Calculated properties

[transition-state theory on HSE06-D3(BJ)//r²SCAN+rVV10] amorphous SiO2 surface with an OH density of 4.1 nm⁻², reaction O-H* + Ru(PhEt)(Et-chd) → O-Ru(PhEt)(Et-chd·H)* (Ru(PhEt)(Et-chd) = (1-ethyl-1,4-cyclohexadiene)(ethylbenzene)ruthenium) at a full inhibitor layer of bis(dimethylamino)dimethylsilane (bound by SiMe2(NMe2)2 + H* → SiC4H12N* + C2H7N; 2.1 per nm²), 1.45 nm² supercell, gas pressure 10 Pa (remark: not checked against measurements; a structure isn't fully relaxed; from a constrained structure, not a true saddle; includes a rearrangement of the surface; one patch of a glass that a learned potential made; the slab has a lower form; with estimated vibrations): log k (base 10, k in s⁻¹) for the surface reaction from the adsorbed state at 250 °C = -27.7